DFT results

* SrTi2B2O7 in #155: MACE-MPA-0+D3(BJ) (machine-learned potential) formation energy -2.81 eV atom⁻¹
* VSTe in #164: LDA magnetic moment per atom 0.00 μ_B/atom
* WMoS2Te2 in P3m1, +1.5% biaxial strain in the (0001) plane: HSE06@PBE calculated band gap 0.77 eV
* Ca3ZnMnO6 in R-3c: r²SCAN calculated band gap on the k-point mesh, which may exceed the true gap (0 if below 0.1 eV) 2.84 eV
* fluorite-type LaH2: PET-OMAD-S (machine-learned potential) (remark: without LO-TO splitting) top zone-centre optical mode 788 1/cm
* GeSi2 in #8: PET-MAD-S 1.6 (machine-learned potential) volume 21.0 Å3/atom
* hcp Cu, biaxial ε_∥ = +1.6%, (0001) plane: MEAM (force field) lowest ω_opt(Γ) (< 0 if imaginary) 116.3 1/cm
* PbZnSSe in #160: SevenNet-l3i5 (machine-learned potential) (remark: doubtful: it relaxed to a cell whose proportions differ from the given one's by over 8%) lowest ω_opt(Γ) (< 0 if imaginary) 18.59 1/cm
* W2Mo2SSe7 in #156: PBE+D3(BJ) calculated band gap 0.65 eV
* Sn4AsF4Cl in #8, +3% equibiaxial strain in (010), other strain components zero: HSE06@PBE calculated minimum vertical band gap 1.260 eV
* MgY2S4 (magnesium yttrium sulfide) in #187: GGA-PBE lowest ω_opt(Γ) (< 0 if imaginary) 38.58 1/cm, mean electronic dielectric constant ε_∞ 4.864, static refractive index n(0) averaged over directions 2.205
* Rb6Cr2O7 (rubidium chromium oxide) in #14: PBE+U volume 21.5 Å3/atom
* IrNi7Si4 (iridium nickel silicide) in #164: PET-OMat-S (machine-learned potential) bulk modulus B_0 216 GPa
* Mg2Zn3O5 in I-4m2: MACE-MPA-0 (machine-learned potential) volume 12.3 Å3/atom
* rock-salt ScP in Fm-3m, at 16 GPa: GGA-PBE calculated band gap 0.00 eV; vs experiment: ScP (Fm-3m) at ambient pressure: band gap = 1.1 eV
* CoC2N2S2, two-dimensional (2D) nanosheet, +2% equibiaxial in-plane strain: rSCAN maximum site-projected spin moment 0.846 μB